Computed values

## Cu₂PBr in P6̄m2
optB88-vdW results
heat of formation: 0.13 eV atom⁻¹

## BaSrMoWO₈ in I4̄
PBE results
remark: doubtful: it includes the strain energy of another functional's geometry
heat of formation: -2.63 eV atom⁻¹